Simulation summary

clean Ge(001)-2×1, reaction H2O(g) → OH* + H* (dissociative adsorption; OH goes to the Sn atom and H to the Ge atom) at neighbouring atoms of two dimers in one row (bare Ge and bare Sn), 2.56 nm² cell
functional: r²SCAN+rVV10
O-Sn bond length of the newly formed bond in the product: 2.00 angstrom
H-Ge bond length of the newly formed bond in the product: 1.53 angstrom